Simulation summary

1. Zr in place of one Al atom 4.7 Å below the Al(111) surface: RPBE on rescaled rev-vdW-DF2 geometries (remark: the same calculation in rev-vdW-DF2 missed its lab check on pure metals) substitution energy (Zr taken from solid Zr, Al returned to solid Al) -1.31 eV
2. Ni-for-Si substitution at one site 5.4 Å below the Si-terminated C49-TiSi2(021) surface, axes a < c < b: RPBE on rescaled rev-vdW-DF2 geometries (remark: the same calculation in rev-vdW-DF2 missed its lab check on pure metals; the real surface would probably be partly covered by its own adatoms; not fully relaxed) substitution energy (Ni taken from ferromagnetic solid Ni, Si returned to solid Si) 0.46 eV
3. Ga on Ta's site in amorphous Ta39Al14N47, mean over sites: RPBE on r2SCAN geometries (remark: not checked against measurements; a learned potential made the glass) substitution energy (against bulk Ga and bulk Ta) 2.04 eV
4. Pd substituting for one Nb atom at a depth of 3.3 Å in Si-terminated NbSi2(10-12): rev-vdW-DF2 (remark: this method missed its lab check on pure metals) substitution energy (Pd taken from solid Pd, Nb returned to solid Nb) 1.35 eV, segregation energy (from the like site 4.1 Å deep, negative if this site is favored) -0.38 eV